- Y2Sc5N7 (space group C2/m), (001) surface, 14.3 Å film: DFT-r2SCAN surface energy 1.88 J/m2